DFT results

Al6 As1 P5 in P3m1, No. 156 by PET-OMat-S (machine-learned potential) → elastic modulus C$_{44}$ 38.22 GPa, Poisson's ratio (Voigt–Reuss–Hill average) 0.259, H$_V$ (empirical estimate) 6.817 GPa, longitudinal sound velocity v$_l$ (polycrystalline) 7.390 km s⁻¹, speed of sound (shear waves, polycrystal) 4.212 km s⁻¹, Debye temperature Θ$_D$ from the average sound velocity 502.8 K
Al3 Ir1 Nb1 Ru4 Ti1 in Amm2, No. 38, (100) in-plane biaxial strain of -2.25% by DFT-PBEsol → strain energy 17.92 meV/atom, mean in-plane stress σ$_∥$ (positive = tensile) -8.928 GPa
ordered In$_{0.25}$Ga$_{0.5}$Al$_{0.25}$As in P-4m2, No. 115 by PBE+D3(BJ) → hole conductivity effective mass (directional harmonic mean) 0.068 m₀
Cu2GaAlO4 in Pnnm, -4.5% biaxial strain in the (001) plane by DFT-PBEsol → longest Ga–X distance (X = first-shell neighbor) 1.965 angstrom, out-of-plane strain normal to (001) 3.872 %
Al1 O7 Si2 Y1 in C2, No. 5 by DFT-PBE → min. optical phonon freq. at Γ (imag. as negative) 103.8 cm⁻¹
Mo1 Se3 Ta1 Te1, 2D slab, ε$_{biax}$ = -1% in plane by DFT-PBEsol → DOS within ~0.2 eV of E$_F$ 0.642 states/eV per atom, strain energy 1.695 meV/atom, mean normal membrane stress (tension positive) -0.749 N/m
Pb$_3$Zr$_2$Se$_7$ (lead zirconium selenide) in I4/mmm, No. 139 by SevenNet-0 (machine-learned potential) (remark: without LO-TO splitting) → highest-frequency Γ mode without LO–TO splitting 235 cm⁻¹
ordered AlAs$_{0.5}$Sb$_{0.5}$ in R3m, No. 160, (0001) in-plane biaxial strain of +1.5% by PBE+D3(BJ) → min. optical phonon freq. at Γ (imag. as negative) 59.44 cm⁻¹